DFT results

Task: estimate the rVV10 result for cubic perovskite HfCaO₃ in Pm-3m, #221.
Answer: CBM effective mass 0.38 mₑ

Task: estimate the mBJ result for ZnPbSeTe in P3m1, #156.
Answer: CBM effective mass 0.41 mₑ